{"compound": "amorphous SiO2 with 4.1 OH per nm²", "system": "reaction O-H* + MoOCl4 → O-MoOCl3* + HCl, 1.45 nm² cell", "method": "optB88-vdW//r2SCAN+rVV10", "remark": "r2SCAN+rVV10 missed its lab check on barriers; one patch of a glass that a learned potential made; the slab has a lower form", "Ea from the adsorbed state [eV]": 0.53, "transition-state energy referenced to the reactants at infinite separation [eV]": -0.42}
{"compound": "(2×1)-reconstructed Si(100) carrying one H on every dimer atom", "system": "etch step (*Ge)2(*GeH)SiF + HF(g) → (*Ge)2SiF2 + *GeH2 (HF breaking the Si-Ge dimer bond; Ge in place of three of the site's Si neighbours), 1.18 nm² slab cell", "method": "r2SCAN+rVV10", "remark": "this method missed its lab check on barriers", "intrinsic activation energy (relative to the adsorbed reactant) [eV]": 1.32, "energy of the TS referenced to the separated reactants [eV]": 1.00, "Eb,rev [eV]": 2.45}